| Crystal | System | Theory | Solution energy of Tc on the Si site [eV] | Si-site substitutional solution enthalpy of Tc at solute saturation [eV] | Volume change per Tc atom substituting for Si [Å3] | Tc–vacancy binding energy for Tc on the Si site [eV] |
|---|---|---|---|---|---|---|
| β-zirconium monosilicide | single technetium impurity atom | DFT (r2SCAN) | 0.99 | 1.87 | 7.4 | 0.39 |